Calculated properties

1. FrAm2Cl8 (C2/m, no. 12): r²SCAN+rVV10 calculated band gap with spin-orbit coupling 0.00 eV